With PET-OMAD-S (machine-learned potential), we obtain for the lead cadmium tin selenide PbCdSnSe<sub>3</sub> in No. 156 a C<sub>44</sub> of 30.31 GPa, a Voigt-Reuss-Hill Poisson ratio ν<sub>VRH</sub> of 0.317, a polycrystalline longitudinal sound velocity of 3.426 km/s, a speed of sound (shear waves, polycrystal) of 1.774 km/s and an elastic Debye temperature θ<sub>D</sub> of 200.6 K.
With MACE-MPA-0 (machine-learned potential), we obtain for In2TeSe in P4mm a C<sub>44</sub> of 10.13 GPa, a Voigt-Reuss-Hill Poisson ratio ν<sub>VRH</sub> of 0.325, a polycrystalline longitudinal sound velocity of 2.650 km/s, a speed of sound (shear waves, polycrystal) of 1.349 km/s and an elastic Debye temperature θ<sub>D</sub> of 146.4 K.
With GGA-PBEsol, we obtain for the potassium strontium tin sulfide K<sub>2</sub>SrSnS<sub>4</sub> in No. 121 a C<sub>44</sub> of -2.93 GPa.
Calculations on Mg3Au2Zn in P4/mmm with PET-OMAD-S (machine-learned potential) yield a C<sub>44</sub> of 54.05 GPa and a Voigt-Reuss-Hill Poisson ratio ν<sub>VRH</sub> of 0.320.
Calculations on the titanium rhodium germanide TiRhGe in No. 194 with PET-OMAD-S (machine-learned potential) yield a C<sub>44</sub> of 19.57 GPa, a Voigt-Reuss-Hill Poisson ratio ν<sub>VRH</sub> of 0.385, a polycrystalline longitudinal sound velocity of 5.218 km/s, a speed of sound (shear waves, polycrystal) of 2.255 km/s and an elastic Debye temperature θ<sub>D</sub> of 312.4 K.
With PET-OMat-S (machine-learned potential), we obtain for ordered Hf<sub>0.5</sub>Zr<sub>0.5</sub>Ni<sub>2</sub>Al in No. 187 a C<sub>44</sub> of 57.06 GPa, a Voigt-Reuss-Hill Poisson ratio ν<sub>VRH</sub> of 0.315, a polycrystalline longitudinal sound velocity of 5.410 km/s, a speed of sound (shear waves, polycrystal) of 2.811 km/s and an elastic Debye temperature θ<sub>D</sub> of 383.9 K.
With GGA-PBEsol, we obtain for rubidium silver bismuth chloride (Rb<sub>2</sub>AgBiCl<sub>6</sub>) in No. 225 a C<sub>44</sub> of 6.31 GPa, a Voigt-Reuss-Hill Poisson ratio ν<sub>VRH</sub> of 0.364, a polycrystalline longitudinal sound velocity of 3.303 km/s, a speed of sound (shear waves, polycrystal) of 1.528 km/s and an elastic Debye temperature θ<sub>D</sub> of 165.0 K.
Calculations on the magnesium cadmium mercury selenide MgCdHgSe<sub>3</sub> in No. 156 with PET-OMat-S (machine-learned potential) yield a C<sub>44</sub> of 13.25 GPa, a Voigt-Reuss-Hill Poisson ratio ν<sub>VRH</sub> of 0.346, a polycrystalline longitudinal sound velocity of 3.417 km/s, a speed of sound (shear waves, polycrystal) of 1.657 km/s and an elastic Debye temperature θ<sub>D</sub> of 180.1 K.
With GGA-PBEsol, we obtain for Cd2 Hg1 S1 Se2 in No. 156 a C<sub>44</sub> of 13.34 GPa, a Voigt-Reuss-Hill Poisson ratio ν<sub>VRH</sub> of 0.370, a polycrystalline longitudinal sound velocity of 3.462 km/s, a speed of sound (shear waves, polycrystal) of 1.573 km/s and an elastic Debye temperature θ<sub>D</sub> of 175.5 K.
With SevenNet-0+D3(BJ) (machine-learned potential), we obtain for the lead zirconium tin oxide Pb<sub>3</sub>Zr<sub>2</sub>SnO<sub>9</sub> in No. 156 a C<sub>44</sub> of 22.50 GPa, a Voigt-Reuss-Hill Poisson ratio ν<sub>VRH</sub> of 0.351, a polycrystalline longitudinal sound velocity of 4.725 km/s, a speed of sound (shear waves, polycrystal) of 2.264 km/s and an elastic Debye temperature θ<sub>D</sub> of 310.1 K.
With PET-OMAD-S (machine-learned potential), we obtain for CdZn2SeTe2 in I-4m2 a C<sub>44</sub> of 29.11 GPa, a Voigt-Reuss-Hill Poisson ratio ν<sub>VRH</sub> of 0.314, a polycrystalline longitudinal sound velocity of 3.660 km/s, a speed of sound (shear waves, polycrystal) of 1.907 km/s and an elastic Debye temperature θ<sub>D</sub> of 209.3 K.
Calculations on the cesium silver fluoride Cs<sub>2</sub>AgF<sub>5</sub> in No. 123 with LDA yield a C<sub>44</sub> of 15.03 GPa, a Voigt-Reuss-Hill Poisson ratio ν<sub>VRH</sub> of 0.293, a polycrystalline longitudinal sound velocity of 3.049 km/s, a speed of sound (shear waves, polycrystal) of 1.648 km/s and an elastic Debye temperature θ<sub>D</sub> of 202.2 K.